Calculated properties

Li2NiHfO4(110) (space group P4122, tetragonal) | r2SCAN+U | surface energy 1.00 J/m2
ordered Ba0.8Sr0.2O2 (space group I4/m, tetragonal) | DFT (r2SCAN) | volume 16.1 Å³/atom